DFT results

Formula & Space group & Theory & Result \\
\hline
orthorhombic AlIn2N3 & No. 36 & r2SCAN shifted to the HSE06 gap & refractive index na at 589 nm 2.67; refractive index n along [010] at λ = 589 nm 2.67; n (E ∥ c, λ = 589 nm) 2.66 \\
Ba3SbP & P21/c & r2SCAN+rVV10 shifted to the HSE06 gap & index of refraction at 589 nm for light polarized 28° from the c-axis 3.49; refractive index n along [010] at λ = 589 nm 3.47; n(589 nm) at 18° from the a axis 3.91 \\
CsCmS2 & R-3m & r2SCAN+rVV10 shifted to the HSE06 gap & index of refraction at 589 nm for light polarized perpendicular to the c-axis 2.40; n (E ∥ c, λ = 589 nm) 2.27 \\
monoclinic C6H6NNaO3S & No. 14 & r2SCAN+rVV10 shifted to the HSE06 gap & refractive index n along [010] at λ = 589 nm 1.70; refractive index approximately perpendicular to (001) at a wavelength of 589 nm 1.72; n(589 nm) at 7° from the a axis 1.86 \\
Cu2CdSnS4 & Pmn21 & r2SCAN shifted to the HSE06 gap & refractive index na at 589 nm 2.78; refractive index n along [010] at λ = 589 nm 2.98; n (E ∥ c, λ = 589 nm) 2.99 \\
Na2HfSe3 & C2/m & r2SCAN shifted to the HSE06 gap & refractive index at 589 nm normal to the ab plane 2.60; refractive index n along [010] at λ = 589 nm 2.82; refractive index na at 589 nm 2.86 \\
orthorhombic La2S5SnZn & No. 36 & r2SCAN shifted to the HSE06 gap & refractive index na at 589 nm 3.28; refractive index n along [010] at λ = 589 nm 3.37; n (E ∥ c, λ = 589 nm) 3.24 \\
monoclinic Ac2NpRb3S6 & No. 12 & r2SCAN+rVV10 shifted to the HSE06 gap & refractive index at 589 nm normal to the ab plane 2.08; n(589 nm) at 15° from the a axis 2.33; principal refractive index at 589 nm (15° from b) 2.33 \\
monoclinic C2H8BiGeNS4 & No. 4 & r2SCAN+rVV10 shifted to the HSE06 gap & refractive index approximately perpendicular to (001) at a wavelength of 589 nm 2.39; n(589 nm) at 7° from the a axis 2.52; refractive index n along [010] at λ = 589 nm 2.53 \\
orthorhombic AlAm3O6 & No. 36 & r2SCAN shifted to the HSE06 gap & refractive index na at 589 nm 2.39; refractive index n along [010] at λ = 589 nm 2.33; n (E ∥ c, λ = 589 nm) 2.35 \\
tetragonal Br5Cs2Sc & No. 107 & r2SCAN+rVV10 shifted to the HSE06 gap & index of refraction at 589 nm for light polarized perpendicular to the c-axis 1.77; n (E ∥ c, λ = 589 nm) 1.76 \\
Ti2I3Cl3 & Amm2 & r2SCAN+U+rVV10 shifted to the HSE06 gap & refractive index na at 589 nm 2.50; refractive index n along [010] at λ = 589 nm 2.27; n (E ∥ c, λ = 589 nm) 2.21 \\